| formula | symmetry | theory | result |
|---|---|---|---|
| trigonal Ti₂Ni₄Cu₃ | P-3m1, No. 164 | DFT-r2SCAN | resistivity times mean free path along worst axis 26.6 ×10⁻¹⁶ Ω m² |
| Nb12VAl3 | Pmmm | DFT-r2SCAN | resistivity times mean free path along worst axis 16.3 ×10⁻¹⁶ Ω m²; spin polarisation of current -4 % |